DFT (PBEsol) run on Ti5GaAl4 [P4/mmm] finished: bulk modulus = 122 GPa
DFT (PBEsol) run on TiHfSi2S8 [#119] (remark: without LO-TO splitting) finished: maximum zone-center phonon frequency (no LO-TO splitting) = 598 cm⁻¹